Calculated properties

compound	space group	theory	result
calcium palladium platinum boride (CaPd2PtB)	P4/mmm, #123	r2SCAN meta-GGA	PDOS(E_F) of calcium 3d orbitals per eV per atom of Ca 0.14; PDOS(E_F) of palladium 4d orbitals per eV per atom of Pd 0.44; PDOS(E_F) of platinum 5d orbitals per eV per atom of Pt 0.35; PDOS(E_F) of boron 2p orbitals per eV per atom of B 0.71
NH4ReCl6	C2/c, #15	r2SCAN+rVV10	N–H nearest-neighbor distance 1.02 angstrom; Re–Cl nearest-neighbor distance 2.31 angstrom
Eu2TiSbO7	Ima2	r2SCAN meta-GGA	volume magnetization μ_0M 1.07 T; spin polarization P at the Fermi energy 100 %
V2NiRh5	I4/mmm	r2SCAN meta-GGA	ρ × λ (worst axis) 11.5 ×10⁻¹⁶ Ω m²; current spin polarization -16 %